formula; space group; case; functional; remark; Arrhenius activation energy at 300 °C of the net-transport (not tracer) diffusivity of Ir (along c) [eV]; log10 of the net-transport (not tracer) diffusivity of Ir in cm²/s at 100 °C (along c); log10 of the net-transport (not tracer) diffusivity of Ir in cm²/s at 300 °C (along c); log10 of the net-transport (not tracer) diffusivity of Ir in cm²/s at 400 °C (along c)
orthorhombic IrSi; Pnma; stoichiometric compound; PBEsol + transition-state theory with r²SCAN vibrations; "the same calculation in r2SCAN missed its lab check on diffusion in compounds; the perfect crystal would probably distort at 0 K; a lower path may exist; the crystal distorts easily, so it may depend on the cell; may not be converged with the cell's size"; 4.04; -56.9; -37.8; -32.5